Simulation summary

bare β-Mo2N(001) versus amorphous SiO2 with 4.1 OH per nm², initial uptake of HfCl4 with no inhibitor, at 10 Pa precursor by transition-state theory on r²SCAN+rVV10 (no better than guessing on published processes) (remark: this method missed its lab check on sticking probabilities; first steps on ideal surfaces, not a film's selectivity; one patch of a glass that a learned potential made; the slab has a lower form; this approach missed its lab check on selectivity; uptake on Mo2N(001) may be too high) => log10 of the uptake rate on Mo2N(001) over that on SiO2 (150 °C) 0.0, log10 of the uptake rate on Mo2N(001) over that on SiO2 (250 °C) 0.0, log10 of the uptake rate on Mo2N(001) over that on SiO2 (350 °C) 0.0